HSE06 run on interstitial F near the interface of amorphous Al2O3 on amorphous InGaZn4O7, 0.3 Å into the amorphous Al2O3 from interface 1, bonded to 2 Al at charge +3, bonded to 1 Al + 1 Zn at charge -1 (remark: one site in one model) finished: net spin moment (charge state -1) = 0.00 μB, length of the F atom's shortest bond, to Al (charge state -1) = 1.929 Å, intrinsic atomic orbital (IAO) charge of the F atom (charge state -1) = -0.64 e